Computed values

intermetallic Zr<sub>5</sub>CdPb<sub>3</sub> (space group P6<sub>3</sub>/mcm, No. 193), r²SCAN geometry | r²SCAN + Boltzmann transport with a constant mean free path (remark: this method missed its lab check; so anisotropic that a polycrystal's value can lie far from the mean) | apparent carrier density from the size of the mean Hall coefficient at 295 K 3.15 ×10²² cm⁻³ | Hall mobility at 295 K per nm of mean free path 0.855 cm²/(V s)
intermetallic Au<sub>2</sub>Al (space group Pnma, No. 62), r2SCAN-optimized geometry with lattice parameters b < a < c | PBEsol + Boltzmann transport with a constant mean free path (remark: the same calculation in r2SCAN missed its lab check) | apparent carrier density from the size of the mean Hall coefficient at 295 K 2.24 ×10²² cm⁻³ | Hall mobility at 295 K per nm of mean free path 1.86 cm²/(V s)